Computed values

Q: What does HSE06 give for Al1 In1 S1 Se1 (Pnma)?
A: The calculated VBM–CBM gap is 0.99 eV.

Task: estimate the r2SCAN result for a (100)-oriented surface of Bi1 Ga2 Sn2 (I4/mmm) (7.7 Å film) (remark: doubtful).
Answer: near-Fermi-level density of states (DOS, window half-width ≈ 0.2 eV) 0.332 states/eV per atom

Task: estimate the r2SCAN result for Sc4AlInSi4 (P4/m).
Answer: incompressibility 101 GPa

Q: What does r2SCAN give for the (110) surface of Hf2RhAu3 (P4mm) (7.4 Å film)?
A: The near-Fermi-level density of states (DOS, window half-width ≈ 0.2 eV) is 0.554 states/eV per atom.

Task: estimate the mBEEF result for Co1 Nb1 (Pmma).
Answer: near-Fermi-level density of states (DOS, window half-width ≈ 0.4 eV) 1.008 states/eV per atom

Q: What does HSE06 give for a (001)-oriented surface of Nb1 O4 V1 (P2/c) (10.0 Å film)?
A: The average nearest-neighbour interatomic distance is 1.898 Å, the film thickness (nucleus to nucleus) is 9.169 Å and the closest atom–atom distance is 1.813 Å.

Q: What does SG4 give for a (110)-oriented surface of Cr1 V3 (P4/mmm) (4.1 Å film) (remark: doubtful: it includes the strain energy of another functional's geometry)?
A: The γ$_{surf}$ is 3.00 J m⁻².

Task: estimate the HSE06 result for the (11-20) surface of Hf2CSb (P63/mmc) (8.4 Å film).
Answer: calculated VBM–CBM gap 0.00 eV

Q: What does PBEsol give for Fe1 Nb1 Ta4 (C2/m)?
A: The enthalpy of mixing ΔH$_{mix}$ from the C2/m end members Ta$_{5}$Fe and Nb$_{5}$Fe is -20.83 meV/atom, the isotropic Poisson ratio (VRH) is 0.340, the longitudinal acoustic velocity (polycrystalline average) is 4.630 km/s, the isotropic aggregate V$_{S}$ is 2.279 km/s and the Debye temperature from elastic wave velocities is 300.6 K.

Q: What does r2SCAN give for a neutral Mn vacancy (VMn) (site 1 of 3) in Cr1 Mn4 O8 (C2/m) (26-atom cell) (remark: not the ground state)?
A: The average outward breathing displacement of the defect's nearest neighbours is 0.197 Å and the largest displacement of a host atom is 0.260 Å.

Task: estimate the r2SCAN result for Mg3Sc4Se8 (C2/m).
Answer: near-Fermi-level density of states (DOS, window half-width ≈ 0.4 eV) 0.321 states/eV per atom

Q: What does r2SCAN give for a (001)-oriented surface of Ga2 Sr5 (C2/c) (4.0 Å film)?
A: The calculated VBM–CBM gap is 0.00 eV.